Computed values

Formula, Symmetry, Case, Method, Result
Hf₃NbTi₂C₆, C2/m, "neutral titanium vacancy defect, 24-atom supercell, referenced to the pure elements", PBEsol, formation energy 8.97 eV
La₂Zn₄GaAl₃, P4̄m2, "neutral gallium-on-zinc antisite (site 3 of 3), supercell of 30 atoms", HSE06, density of states within about 0.4 eV of the Fermi energy 0.232 states/eV per atom
Sr2PtAl, R3m, "(11-20) surface, 6.5 Å film", PBEsol, electron work function 2.94 eV
SrCa₂Zn₂Ga₇, R3̄m, -, PBEsol, transverse acoustic velocity vT in polycrystalline form 2.448 km s⁻¹; θD from elastic constants 301.4 K